DFT results

Compound & Symmetry & Method & Result & experiment \\
\hline
Tl₂CaS₂ & P-3m1, no. 164 & DFT-r2SCAN & density 5.98 g/cm³; cohesive energy 3.67 eV/atom & - \\
Bi₂O₃ & C2/c, no. 15 & DFT-HSE06 & calculated band gap 2.89 eV & Bi2O3 (phase not stated): band gap = 2.8 eV (n-type electrode) \\